First-principles data

an O vacancy near the interface of Al2SiO5 on GaN(0001) (1.5 Å into the amorphous Al2SiO5 from interface 2, the N face, (000-1), of GaN against Al2SiO5, at a site bonded to 2 Al + 1 Si) was studied in HISS (remark: one site in one model; one charge is only metastable; the defect moves or rebonds away from this site; its rebonding leaves an atom further out short of a bond; a lower structure may be missing; the same calculation in HSE06 missed its lab check), where its energy of the +2/+1 transition level relative to the valence-band edge of GaN equals 5.01 eV. Within HISS, interstitial O near the interface of Al2O3 on GaN(0001) (2.9 Å into the amorphous Al2O3 from interface 2, the N face, (000-1), of GaN against Al2O3, bonded to 2 Al + 1 O at charge 0, bonded to 4 Al at charge -2) (remark: one site in one model; its depth differs with its charge; the same calculation in HSE06 missed its lab check) is found to have an energy of the 0/-2 transition level relative to the valence-band edge of GaN of 1.38 eV.